When I41/amd YSi2(001) on Fddd Sc2S3(111) is calculated with r²SCAN+rVV10 (remark: this method failed a lab check: work of separation), the work of separation per unit area is 0.768 J m-2.
We ran r²SCAN+rVV10 on NbIr₃(111) (Pm3̄m) on MgPSe₃(0001) (R3̄) (remark: this method failed a lab check: work of separation) and found that its work of separation per unit area is 1.74 J m-2.
When I-42d AgInS2(101) on I-42d CuGaSe2(101), fit 2 is calculated with r²SCAN+rVV10, the work of separation per unit area is 1.38 J m-2, the minimum interfacial distance is 2.26 Å and the interfacial dipole energy is 0.188 eV.
When Ni(100) (Fm3̄m) on BiOF(001) (P4/nmm) is calculated with r²SCAN+rVV10 (remark: this method failed a lab check: work of separation), the work of separation per unit area is 0.965 J m-2.
When Ba₃SnO(100) (Pm3̄m) on TiAlN₂(001) (P4/mmm) [rock salt (100)] is calculated with r²SCAN+rVV10, the work of separation per unit area is 1.13 J m-2, the minimum interfacial distance is 2.78 Å and the interfacial contact potential is 1.33 eV.
We ran r²SCAN+rVV10 on Sn₂S₃(101) (Pnma) on HfSe₃(001) (P2₁/m) and found that its work of separation per unit area is 0.159 J m-2, its minimum interfacial distance is 3.56 Å and its interfacial dipole energy is -0.213 eV.
We ran r²SCAN+rVV10 on GeTe(100) (Fm3̄m) on Cu₂CdGeSe₄(001) (I4̄2m) and found that its work of separation per unit area is 0.551 J m-2, its minimum interfacial distance is 2.83 Å and its interfacial dipole energy is -0.281 eV.
We ran r²SCAN+rVV10 on P-6m2 TaN(10-10) on P63/mmc CuScO2(10-10) (remark: this method failed a lab check: work of separation) and found that its work of separation per unit area is 0.749 J m-2.